compound & symmetry & system & functional & remark & result \\
\hline
pair of neutral Cs and Lu atoms in vacuum & - & lowest-energy state found, μ > 0 for Lu(δ+) polarity & scalar-relativistic r²SCAN & - & dipole moment at R = 2.6 Å -4.87 D; dipole moment at R = 2.8 Å -5.26 D; dipole moment at R = 3 Å -5.52 D; dipole moment at R = 3.25 Å -5.87 D \\
a-HfO$_2$ slab with 6.7 surface OH per nm² & - & reaction O-[C4H12NSi]* + HfCp(NMe2)3 → O-Hf(C5H5)(NMe2)2* + [C4H12NSi]NMe2 (HfCp(NMe2)3 = (cyclopentadienyl)tris(dimethylamido)hafnium) at a full inhibitor layer of bis(dimethylamino)dimethylsilane (bound by SiMe2(NMe2)2 + H* → SiC4H12N* + C2H7N; 1.7 per nm²), 1.19 nm² periodic slab model & ωB97M-V//r²SCAN+rVV10 & not checked against measurements; one patch of a glass that a learned potential made; other bonds change too & reaction energy from the separated reactants to the adsorbed products -0.56 eV; overall energy change of reaction from isolated reactants to isolated products -0.08 eV \\
Si_3≡Si• defect near the interface of the La-doped HfO$_2$/SiO$_2$/Si(001) stack & - & 0.7 Å below the upper SiO$_2$/Si(001) interface (interface 1), in the Si & r2SCAN meta-GGA & one site in one model; the same calculation in HSE06 failed its lab check & effective correlation energy U_eff at charge state 0 0.74 eV \\
monoclinic ZrO$_2$ in P21/c symmetry with an Ce fraction of 12.5% on the cation sites, dopants occupying neighbouring cation planes in turn, the planes normal to c of the polar phase & - & unstrained Zr$_{28}$Ce$_4$O$_{64}$ supercell & DFT-LDA & not checked against measurements & energy difference from the polar Pca2_1 phase, E − E(Pca2_1) -9.9 meV per formula unit \\
monoclinic ZrO2 & P21/c & Rh on Zr's site, net spin 2 μB at charge +1 and 1 μB at charge 0 & r²SCAN + one-dimensional multiphonon theory with HSE06 coupling & the host also self-traps holes; from an extrapolated curve; such values missed their lab check badly, and real capture can be far faster & direct NMP hole capture cross section, 300 K, charge state 0 2.2e-15 cm² \\
H$_2$S adsorbate on the clean (0001) surface of titanium & - & not dissociated, surface concentration 0.84E14 cm-2 & r²SCAN+rVV10 & the slab's magnetism is unchecked; the slab's magnetism is probably much exaggerated; at best metastable, as a reacted form is lower in r2SCAN+rVV10 & shortest bond from adsorbate S to surface Ti 2.47 Å; largest change in S-H bond length on adsorption 0.033 Å \\
O-deficient site (V_O) with added Cl close to the a-Al$_2$O$_3$/a-InGa$_3$Zn$_2$O$_8$ interface & - & 0.7 Å deep in a-Al$_2$O$_3$, measured from interface 1 & HISS & one site in one model; a lower structure may be missing; not checked against measurements & passivation reaction energy at the midgap Fermi level of amorphous InGa$_3$Zn$_2$O$_8$, chemical potential set by Cl$_2$ molecules (negative if exothermic) 0.21 eV; ΔE$_{pass}$ for HCl → passivated defect + 1/2 H$_2$, E$_F$ at midgap of a-InGa$_3$Zn$_2$O$_8$ (negative = exothermic) 1.23 eV \\
P at the Mo/TiN coincidence phase boundary, (110) plane of Mo against the Ti-terminated (111) plane of TiN & - & areal solute density 1/0.98 nm⁻², commensurate 14:13 surface cells, θ = 0.8°, ε(TiN) = 0.2%, -2.7% & RPBE & not checked against measurements; an idealized interface, with no sites tried inside the TiN & impurity segregation energy from substitutional solution in bulk molybdenum, energetically most favourable site (negative if bound) -0.82 eV \\
polar o-Hf$_{0.5}$Zr$_{0.5}$O$_2$ co-doped on the cation sublattice with Ga (6.25%) and Ta (6.25%) & - & zero stress, single Hf$_{14}$Zr$_{14}$Ga$_2$Ta$_2$O$_{64}$ SQS cell, homogeneous polarization switching with polar and spacer layers interchanged & GGA-PBEsol & the same calculation in r2SCAN+rVV10 missed its lab check; another path to the same state is lower; real films switch at far lower fields & intrinsic coercive field from max. dE/dP along the path, forward switching 12.4 MV/cm; intrinsic coercive field from max. dE/dP along the path, backward switching 11.1 MV/cm \\
a-InGaZnO$_4$ & - & Ga atom (bonded to 5 O; 2.93 Å from the defect) at interstitial H (charge -1; as H on metal; nearest metals Zn at 1.7 Å, Ga at 1.8 Å, Zn at 2.7 Å, Ga at 2.9 Å and Zn at 3.0 Å) & r2SCAN meta-GGA & not checked against measurements; a learned potential made the glass; usually not the lowest form at this charge; without the cell's charged background, about 0.2 eV higher per unit of positive charge; with the core hole its sign may differ & Ga 1s binding energy shift without final-state effects, relative to the Ga average in the defect-free film 0.17 eV; initial-state Ga 1s core-level binding energy shift relative to the same atom in the defect-free structure 0.05 eV \\
a-InGaZnO (In:Ga:Zn = 4:2:3) & - & O atom (bonded to 2 In and 2 Ga; 3.00 Å from the defect) at an O vacancy (charge 0; the missing O was bonded to 3 In and 1 Zn; nearest metals In at 1.9 Å, In at 2.2 Å, Zn at 2.3 Å, In at 2.3 Å and Zn at 3.2 Å) & r2SCAN meta-GGA & not checked against measurements; a learned potential made the glass; it may ionize in a larger cell; with the core hole its sign may differ & O 1s binding energy shift without final-state effects, relative to the O average in the defect-free film -0.01 eV; initial-state O 1s core-level binding energy shift relative to the same atom in the defect-free structure 0.14 eV \\
gaseous SnEt2 & - & name: diethyltin & binary-encounter-Bethe (BEB) theory on Hartree-Fock orbitals with an ωB97M-V threshold & not checked against measurements & σ$_{max}$ (total electron-impact ionization) 16.0 Å²; electron energy at the ionization cross section maximum 65 eV \\
the gas-phase dissociative ionization e⁻ + RhFCl2 → RhFCl⁺ + Cl + 2 e⁻ & - & - & B2GP-PLYP-D3(BJ)//ωB97X-D3(BJ) & not checked against measurements; a ground state's spin is unsure & thermochemical onset at 0 K 12.44 eV \\
BN & F-43m & Zn on B's site, charge +1, 2 unpaired electrons & HSE06 hybrid DFT & rough, as its spin state depends on the k-points & on-site IFC of Zn (softest axis) 22.6 eV/Å²; intermediate principal on-site spring constant k$_{mid}$ of zinc 22.6 eV/Å²; maximum principal value of the onsite force-constant tensor Φ$_{ii}$ of the zinc atom 33.1 eV/Å² \\
ferroelectric lithium metatantalate & R3c & Ti replacing Ta (Ti$_\text{Ta}$), dopant-favourable growth limit, (Δμ_Ti, Δμ_Ta) = (-7.8, -8.36) eV with respect to the elements & r²SCAN with HSE06 band edges & not checked against measurements & formation energy (charge +3, Fermi level at VBM) -1.46 eV; formation energy (charge +2, Fermi level at VBM) -0.45 eV; formation energy (charge -1, Fermi level at VBM) 3.03 eV; formation energy (charge -2, Fermi level at VBM) 7.92 eV; formation energy ΔE$_f$ with the Fermi level at the center of the bandgap 0.31 eV \\
alpha-aluminium trifluoride & - & W replacing Al (W$_\text{Al}$) & DD-RSH-CAM & a charge may not be stable & q$_{min}$ (lowest stable charge state) -5 e \\